Computed values

InGaAlN3 (P21) was studied in PBE+D3, where its mean electron effective mass equals 0.20 m_e.

Within r2SCAN+D3(BJ), Bi2Sb4Te9 (Cm) is found to have a mean electron effective mass of 0.12 m_e.

AlYF6 (No. 123) was studied in PBE, where its mean electron effective mass equals 0.55 m_e.

Within mBJ, BiNaSeS (No. 109) (remark: doubtful: the k-points may have missed a band edge, or a crossing of bands) is found to have a mean electron effective mass of 0.15 m_e.

Zn2SnSiO6 (R3) was studied in LDA, where its mean electron effective mass equals 0.27 m_e.

SnZn2GeS6 (No. 146) was studied in revTPSS (remark: doubtful: the gap is so narrow that the bands may be inverted), where its mean electron effective mass equals 0.12 m_e.

Within PBE, Sr4Se3S (Pm-3m) is found to have a mean electron effective mass of 0.40 m_e.

Within r²SCAN, PbZrHf2Ba4O12 (No. 139) is found to have a mean electron effective mass of 0.56 m_e.

Within PBE+D3(BJ), Sr2K5As3 (No. 139) is found to have a mean electron effective mass of 0.15 m_e.

A two-dimensional crystal of BAs (No. 194) (thickness 1 layer) was studied in rev-vdW-DF2, where its mean electron effective mass equals 0.16 m_e.

Within LDA, B2CSe (R3m) (remark: doubtful) is found to have a mean electron effective mass of 0.50 m_e.

Within r2SCAN+D4, gamma-GaSe (No. 160) is found to have a mean electron effective mass of 0.14 m_e. As measured, GaSe (hexagonal, P63/mmc) has an electron mass of 1.6 m_e (along c).

Within PBEsol, LuYO3 (No. 161) is found to have a mean electron effective mass of 0.44 m_e.

WCaPbBaO6 (No. 82) was studied in PBE, where its mean electron effective mass equals 0.89 m_e.

Within PBEsol, LaMnFeIr2As12 (P-1) (remark: doubtful) is found to have a mean electron effective mass of 0.40 m_e.

Within LDA, HgCdZnMgSe4 (No. 6) is found to have a mean electron effective mass of 0.07 m_e.